Computed values

In the lab, Bi2S3 (Pnma) shows a static permittivity of 100 (single crystal).
Task: estimate the r²SCAN and r²SCAN+rVV10 result for bismuthinite (bismuth(III) sulfide) (#62).
Answer: static k value 65.8